formula  symmetry  system  method  calculated band gap [eV]  observed
C3H9ClSn  P21/m  at p = 4 GPa  GLLB-SC  7.6  -
In5Ga3As8  Pmm2  54% unlike-species pairs, Pmm2 ordering  HSE  0.5  -
Pb2Sc2O5  P4/mmm  in the unit cell of Ba2Sc2O5  HSE  1.8  -
TaW2Mo5  P4/mmm  -  HSE  0.0  -
Cr4Mo  R-3m  -  HSE  0.0  -
δ′-NbN  P63/mmc  ε_[11-20] = +1.5%, uniaxial  rev-vdW-DF2  0.0  unstrained NbN (phase not stated): band gap 0 eV (a metal, no gap)
Y5CuIn4  P4/mmm  -  BLYP  0.0  -
Sc6IrCo5  Cmmm  ε_[001] = +3%, uniaxial  r²SCAN  0.0  -
Sn  R-3m  -  HSE12s  0.0  Sn (α): band gap 0.0 eV (300 K, direct)
Co2Pt5Ni5  C2/m  -  GGA-PBEsol  0.0  -
Sn2Si11C  Imm2  -  v2-sregTM  0.0  -
Li2ZnBr2I2  P1  uniaxial [010] strain of +2%, laterally clamped  GGA-PBEsol  3.4  -
SiSe2  P21/c  ε_[010] = -3%, uniaxial  HSE  3.2  unstrained SiSe2 (phase not stated): band gap 2.4 eV
BaSrScNbO6  R3  -  DD-r2SCANH  5.1  -
Ta3As4  I4/mmm  -  GGA-PBEsol  0.0  -
GdAgAl4Ge2  R-3m  -  HSE  0.0  -